Computed values

1. perovskite barium tin oxide, temperature: 300, grain: 20: Boltzmann equation in the hybrid HSE06 average lattice thermal conductivity at room temperature from the Boltzmann transport equation (HSE06) 7.97 W m⁻¹ K⁻¹, κL along the lowest-κ direction at room temperature (HSE06, BTE) 7.97 W m⁻¹ K⁻¹, HSE06 Boltzmann-transport lattice thermal conductivity anisotropy (highest/lowest direction) at room temperature 1.00, average phonon broadening relative to mode frequency at room temperature from the BTE with the HSE06 hybrid functional 2.39 %, κC/(κP + κC) at room temperature (phonon BTE, HSE06) 3.66 %, average lattice thermal conductivity at room temperature for a grain size of 20 nm (HSE06) 4.3 W m⁻¹ K⁻¹ [lab value: thermal conductivity = 9.7 W/(m K) (cubic, ceramic, 298 K)]
2. Ag2CuTaS4 (space group P-42m), temperature: 300: Boltzmann equation in the hybrid HSE06 average lattice thermal conductivity at room temperature from the Boltzmann transport equation (HSE06) 2.88 W m⁻¹ K⁻¹, HSE06 lattice thermal conductivity along the least conductive direction at room temperature 2.55 W m⁻¹ K⁻¹, lattice thermal conductivity anisotropy κ_max/κ_min at room temperature (HSE06) 1.4, mean phonon Γ/ω (HSE06, 300 K) 4.4 %, κC/(κP + κC) at room temperature (phonon BTE, HSE06) 2.54 %
3. monoclinic Pt₂Ga₂O₇ (space group C2/m), temperature: 300: Boltzmann equation in the hybrid HSE06 average lattice thermal conductivity at room temperature from the Boltzmann transport equation (HSE06) 17.53 W m⁻¹ K⁻¹, HSE06 lattice thermal conductivity along the least conductive direction at room temperature 6.32 W m⁻¹ K⁻¹, lattice thermal conductivity anisotropy κ_max/κ_min at room temperature (HSE06) 5.9, mean phonon Γ/ω (HSE06, 300 K) 1.0 %, κC/(κP + κC) at room temperature (phonon BTE, HSE06) 1.40 %
4. NaAuO2 (space group C2/m), temperature: 300: Boltzmann equation in the hybrid HSE06 average lattice thermal conductivity at room temperature from the Boltzmann transport equation (HSE06) 15.43 W m⁻¹ K⁻¹, HSE06 lattice thermal conductivity along the least conductive direction at room temperature 2.86 W m⁻¹ K⁻¹, lattice thermal conductivity anisotropy κ_max/κ_min at room temperature (HSE06) 13.7, mean phonon Γ/ω (HSE06, 300 K) 2.8 %, κC/(κP + κC) at room temperature (phonon BTE, HSE06) 1.00 %
5. hexagonal zinc sulphide, temperature: 300: Boltzmann equation in the hybrid HSE06 average lattice thermal conductivity at room temperature from the Boltzmann transport equation (HSE06) 36.17 W m⁻¹ K⁻¹, HSE06 lattice thermal conductivity along the least conductive direction at room temperature 35.6 W m⁻¹ K⁻¹, HSE06 Boltzmann-transport lattice thermal conductivity anisotropy (highest/lowest direction) at room temperature 1.05, average phonon broadening relative to mode frequency at room temperature from the BTE with the HSE06 hybrid functional 1.90 %, κC/(κP + κC) at room temperature (phonon BTE, HSE06) 0.00 % [lab value: ZnS (F-43m): thermal conductivity = 27 W/(m K) (m-ZnS grade)]
6. rhombohedral InMoO₃ (space group R3c), temperature: 300: Boltzmann equation in the hybrid HSE06 (remark: without scattering by spins) average lattice thermal conductivity at room temperature from the Boltzmann transport equation (HSE06) 16.49 W m⁻¹ K⁻¹, κL along the lowest-κ direction at room temperature (HSE06, BTE) 16.21 W m⁻¹ K⁻¹, HSE06 Boltzmann-transport lattice thermal conductivity anisotropy (highest/lowest direction) at room temperature 1.03
7. tetragonal ordered Hg₀.₅Cd₀.₅Te (space group I4̄2d), temperature: 300: Boltzmann equation in the hybrid HSE06 average lattice thermal conductivity at room temperature from the Boltzmann transport equation (HSE06) 1.31 W m⁻¹ K⁻¹, κL along the lowest-κ direction at room temperature (HSE06, BTE) 1.29 W m⁻¹ K⁻¹, HSE06 Boltzmann-transport lattice thermal conductivity anisotropy (highest/lowest direction) at room temperature 1.06, average phonon broadening relative to mode frequency at room temperature from the BTE with the HSE06 hybrid functional 5.16 %, κC/(κP + κC) at room temperature (phonon BTE, HSE06) 6.92 %
8. orthorhombic SrIr₂O₄ (space group Pnma), temperature: 300: Boltzmann equation in the hybrid HSE06 average lattice thermal conductivity at room temperature from the Boltzmann transport equation (HSE06) 29.58 W m⁻¹ K⁻¹, HSE06 lattice thermal conductivity along the least conductive direction at room temperature 14.07 W m⁻¹ K⁻¹, lattice thermal conductivity anisotropy κ_max/κ_min at room temperature (HSE06) 4.1, mean phonon Γ/ω (HSE06, 300 K) 0.8 %, κC/(κP + κC) at room temperature (phonon BTE, HSE06) 0.98 %
9. tetragonal beryllium selenate (BeSeO₄) (space group I4̄), temperature: 300: Boltzmann equation in the hybrid HSE06 average lattice thermal conductivity at room temperature from the Boltzmann transport equation (HSE06) 15.22 W m⁻¹ K⁻¹, κL along the lowest-κ direction at room temperature (HSE06, BTE) 11.93 W m⁻¹ K⁻¹, HSE06 Boltzmann-transport lattice thermal conductivity anisotropy (highest/lowest direction) at room temperature 1.41, average phonon broadening relative to mode frequency at room temperature from the BTE with the HSE06 hybrid functional 1.29 %, κC/(κP + κC) at room temperature (phonon BTE, HSE06) 0.92 %
10. orthorhombic ZnBe₂O₃ (space group Imm2), temperature: 300: Boltzmann equation in the hybrid HSE06 average lattice thermal conductivity at room temperature from the Boltzmann transport equation (HSE06) 42.29 W m⁻¹ K⁻¹, κL along the lowest-κ direction at room temperature (HSE06, BTE) 36.50 W m⁻¹ K⁻¹, HSE06 Boltzmann-transport lattice thermal conductivity anisotropy (highest/lowest direction) at room temperature 1.47, average phonon broadening relative to mode frequency at room temperature from the BTE with the HSE06 hybrid functional 0.72 %, κC/(κP + κC) at room temperature (phonon BTE, HSE06) 0.62 %
11. half-Heusler HfCoSb, temperature: 300: Boltzmann equation in the hybrid HSE06 average lattice thermal conductivity at room temperature from the Boltzmann transport equation (HSE06) 23.39 W m⁻¹ K⁻¹, κL along the lowest-κ direction at room temperature (HSE06, BTE) 23.39 W m⁻¹ K⁻¹, HSE06 Boltzmann-transport lattice thermal conductivity anisotropy (highest/lowest direction) at room temperature 1.00, average phonon broadening relative to mode frequency at room temperature from the BTE with the HSE06 hybrid functional 0.45 %, κC/(κP + κC) at room temperature (phonon BTE, HSE06) 0.29 % [lab value: thermal conductivity = 12 W/(m K) (half-Heusler, 298 K)]
12. Be2AlVO6 (space group C2), temperature: 300, grain: 20: Boltzmann equation in the hybrid HSE06 average lattice thermal conductivity at room temperature from the Boltzmann transport equation (HSE06) 18.85 W m⁻¹ K⁻¹, κL along the lowest-κ direction at room temperature (HSE06, BTE) 16.48 W m⁻¹ K⁻¹, HSE06 Boltzmann-transport lattice thermal conductivity anisotropy (highest/lowest direction) at room temperature 1.39, average phonon broadening relative to mode frequency at room temperature from the BTE with the HSE06 hybrid functional 1.20 %, κC/(κP + κC) at room temperature (phonon BTE, HSE06) 2.18 %, average lattice thermal conductivity at room temperature for a grain size of 20 nm (HSE06) 5.9 W m⁻¹ K⁻¹